Computed values

crystal & space group & case & functional & DFT-LDA bandgap E_g [eV] & experiment \\
\hline
nickel beryllide & Pm-3m & compare: elements & LDA & 0.00 & - \\
LuYO3 & Cm & compare: mixture & LDA & 3.73 & - \\
TiTa4N5 & P6_3/mmc & compare: mixture & LDA & 0.00 & - \\
RbMnFeS3 & C222_1 & compare: mixture & LDA & 0.00 & - \\
Ni3PdS4 & P4_2/m & compare: mixture & LDA & 0.00 & - \\
Yb3Ga4Al5 & P4/mmm & compare: mixture & LDA & 0.00 & - \\
Nb5Al3B & P63/mcm & compare: mixture & LDA & 0.00 & - \\
titanium diberyllide & Fd-3m & compare: elements & LDA & 0.00 & band gap 0 eV (a metal, no gap) \\
Rb3K5Be8O12 & Pm & compare: mixture & LDA & 2.40 & - \\
ReO3Br & Cm & compare: mixture & LDA & 0.00 & - \\
PdZrF6 & R-3 & compare: mixture & LDA & 1.02 & - \\
HfOsAs & P-62m & compare: mixture & LDA & 0.00 & band gap 0 eV (C22 (Fe2P type), a metal, no gap) \\